Calculated properties

According to revTPSS, La₂LuO₆Y (P3m1) (remark: doubtful) has a hole conductivity effective mass (directional harmonic mean) of 3.711 m0. According to PBEsol, B-tantalum(V) oxide ((001) biaxial strain, ε = -1.2%) (remark: doubtful) has a hole conductivity effective mass (directional harmonic mean) of 3.368 m0. According to BLYP, Cr2O3 (R-3c) (remark: doubtful) has a hole conductivity effective mass (directional harmonic mean) of 3.191 m0. At the LDA level, CuPt-ordered In₀.₅Ga₀.₅P ((0001) biaxial strain, ε = +3%) shows a hole conductivity effective mass (directional harmonic mean) of 0.346 m0, an elastic strain energy of 19.01 meV/atom and a direction-averaged in-plane stress σip (positive for tension) of 4.486 GPa.